Simulation summary

When MgGa12Al6 in R-3 is calculated with r2SCAN, the second-order elastic constant C15 is -5.2 GPa.
When Sr3GeO5 in P4/ncc is calculated with r2SCAN, the bulk modulus −V(∂P/∂V) is 46.9 GPa.
We ran r2SCAN on BaCa2MgAg4 in R-3m and found that its interband imaginary permittivity ε″ at 3 eV is 1.9 and its interband imaginary permittivity ε″ at 5 eV is 3.1.
We ran r2SCAN+rVV10 shifted to the HSE06 gap on Ga2Te3 in Imm2 and found that its refractive index n (λ → ∞) is 3.05, its high-frequency dielectric constant is 9.33, its real part of the complex refractive index at 589 nm is 3.53, its zero-frequency electronic birefringence Δn(0) is 0.093, its birefringence value (Δn) at λ = 589 nm is 0.576 and its optical absorption edge at 1 μm⁻¹ (direct transitions only) is 1.29 eV.
When MnNiRhGe in I-4m2 is calculated with r2SCAN, the Mn 3d PDOS at E_F (states/eV/Mn atom) is 0.32, the Ni 3d PDOS at E_F (states/eV/Ni atom) is 0.37, the Rh 4d PDOS at E_F (states/eV/Rh atom) is 0.35, the Ge 4s PDOS at E_F (states/eV/Ge atom) is 0.031 and the Ge 4p PDOS at E_F (states/eV/Ge atom) is 0.29.
We ran r2SCAN on Sr3B2N4 in P212121 and found that its shortest B–N bond length is 1.33 Å and its shortest Sr–N bond length is 2.53 Å.
We ran r2SCAN on La6Ru2Zn in C2/m and found that its energy width ΔE of the hyperbolic window is 0.00 eV and its average interband ε₂ between 800 and 2500 nm is 47.
When In2SiSeS2 in P-1 is calculated with r2SCAN+rVV10, the G-modulus is 9.6 GPa, the Young's modulus is 24.7 GPa, the Poisson ratio is 0.29, the density is 4.30 g/cc, the bulk modulus −V(∂P/∂V) is 19.4 GPa and the universal anisotropy index (5G_V/G_R + K_V/K_R − 6) is 2.8.